Simulation summary

Formula & Space group & experiment & Theory & Remark & Result \\
\hline
SrPd$_{3}$Si & Imma, orthorhombic & - & DFT (r2SCAN) & - & interband ε2 (0.5 eV) 31; interband ε2 (0.75 eV) 22; interband ε2 (1 eV) 22; interband ε2 (1.25 eV) 17; interband ε2 (1.5 eV) 13; interband ε2 (2 eV) 19 \\
Bi$_{4}$GeTe$_{7}$ & P-3m1, trigonal & - & r2SCAN+rVV10 & - & elastic constant (C11) 75.0 GPa; elastic constant (C12) 18.3 GPa; elastic constant (C13) 19.7 GPa; elastic constant (C33) 36.6 GPa; elastic constant (C44) 22.1 GPa; elastic constant (C14) 11.1 GPa \\
Li3PaI7 & Cm & - & r2SCAN+rVV10 & - & mean Bader charge (Li) 0.90 e; mean Bader charge (Pa) 2.12 e; mean Bader charge (I) -0.69 e \\
Cu$_{2}$Au$_{3}$Al$_{2}$ & C2/m, monoclinic & - & DFT (r2SCAN) & - & resistivity times mean free path along worst axis 12.4 ×10⁻¹⁶ Ω m² \\
Cs$_{2}$CuScBr$_{6}$ & Fm-3m, cubic & - & r2SCAN+rVV10 & - & electron density of states mass 17 m_e; effective density of conduction states at 300 K 1.7e+21 per cm³; distance to the next conduction band 0.00 eV; hole mass 1.7 m_e; hole density of states mass 11 m_e; effective density of valence states at 300 K 8.8e+20 per cm³ \\
rhodium vanadate (RhVO$_{4}$) & Pnc2, orthorhombic & - & DFT (r2SCAN) & - & elastic constant (C44) 70.7 GPa; elastic constant (C55) 100 GPa; elastic constant (C66) 135 GPa \\
Cs2KErF6 & No. 87 & - & DFT (r2SCAN) & - & electron density of states mass 0.48 m_e; effective density of conduction states at 300 K 8.3e+18 per cm³; distance to the next conduction band 1.07 eV; hole mass 23 m_e; hole density of states mass 26 m_e; effective density of valence states at 300 K 3.3e+21 per cm³ \\
Pd$_{3}$Pt$_{2}$Au$_{4}$ & C2/m, monoclinic & - & DFT (r2SCAN) & - & volume 16.1 Å³ per atom \\
AgCrTiSe$_{4}$ & Ima2, orthorhombic & - & DFT (r2SCAN) & - & energy of formation -0.88 eV per atom \\
Ca$_{4}$Ag$_{3}$Si & R-3m, rhombohedral & - & DFT (r2SCAN) & - & field gradient Vzz (Si) 0.00 ×10²¹ V/m² \\
VTeSe & C2/m & - & r2SCAN+rVV10 & - & volume 23.7 Å³ per atom \\
TlBiPa$_{2}$O$_{8}$ & I-4, tetragonal & - & DFT (r2SCAN) & - & field gradient Vzz (Tl) 6.70 ×10²¹ V/m²; field gradient's asymmetry (Tl) 0.00; field gradient Vzz (Bi) 3.54 ×10²¹ V/m²; field gradient's asymmetry (Bi) 0.00; quadrupole coupling size (Bi) 36.1 MHz; highest NQR line (Bi) 6.01 MHz \\
LaMgNi & P-62m & - & DFT (r2SCAN) & - & elastic constant (C11) 75.7 GPa; elastic constant (C12) 44.4 GPa; elastic constant (C13) 48.7 GPa; elastic constant (C33) 82.9 GPa; elastic constant (C44) 31.2 GPa \\
YPt$_{2}$In$_{7}$ & I4/mmm, tetragonal & - & DFT (r2SCAN) & - & mean Bader charge (Y) 1.48 e; mean Bader charge (Pt) -1.36 e; mean Bader charge (In) 0.18 e \\
Y$_{3}$Pt$_{4}$Zn$_{4}$ & Immm, orthorhombic & - & DFT (r2SCAN) & - & states at Fermi level with spin-orbit coupling 0.49 per eV per atom; cohesive energy with spin-orbit coupling 4.47 eV/atom \\
CoCrSbO$_{6}$ & P4$_{2}$nm, tetragonal & - & r2SCAN+U & - & elastic constant (C11) 290 GPa; elastic constant (C12) 189 GPa; elastic constant (C13) 147 GPa; elastic constant (C33) 475 GPa; elastic constant (C44) 92.0 GPa; elastic constant (C66) 232 GPa \\
Mg$_{2}$Pd$_{5}$Au$_{2}$ & C2/m, monoclinic & - & DFT (r2SCAN) & - & mean interband ε2 from 800 to 2500 nm 40 \\
C3H10Cl2N2 & P21/c & - & r2SCAN+rVV10 & - & mean Bader basin volume (C) 8.7 Å³; mean Bader basin volume (H) 5.0 Å³; mean Bader basin volume (N) 10.4 Å³; mean Bader basin volume (Cl) 30.6 Å³ \\
Sr6PdPt2 & P-31m & - & DFT (r2SCAN) & - & states at the Fermi level per eV per atom of its element (Sr 4d) 0.45; states at the Fermi level per eV per atom of its element (Pd 4d) 0.050; states at the Fermi level per eV per atom of its element (Pt 5d) 0.048 \\
TmBi$_{2}$O$_{4}$Br & P4/mmm, tetragonal & - & r2SCAN shifted to the HSE06 gap & 4f levels left out & theoretical onset above band gap 0.70 eV; onset of direct absorption at 10 per μm 4.36 eV; direct absorption at 589 nm 0.00 per μm; efficiency of an ideal solar cell 0.5 μm thick by direct absorption 3.2 % \\
Zr$_{6}$GeAs$_{3}$P$_{2}$ & C2/m, monoclinic & - & DFT (r2SCAN) & - & elastic constant (C46) -19.7 GPa \\
wolframite-type iron tungstate & - & refractive index 2.305 (ferberite, single listed value for biaxial crystal) & r2SCAN+U shifted to the HSE06 gap & - & refractive index at 589 nm (along b) 2.36; refractive index at 589 nm (at 26° from c) 2.46; refractive index at 589 nm (at 26° from a) 2.56 \\
Na2LiUS4 & P2/m & - & DFT (r2SCAN) & - & theoretical band gap 1.05 eV \\
ScRh$_{2}$Sb$_{2}$ & Pmmn, orthorhombic & - & DFT (r2SCAN) & - & unscreened plasma energy of free electrons 3.33 eV; least unscreened plasma energy over polarisations 2.15 eV; lowest plasmon 17.32 eV; sunlight absorbed by an opaque piece 48 %; daylight through a 10 nm film 29 %; width of hyperbolic range 0.00 eV \\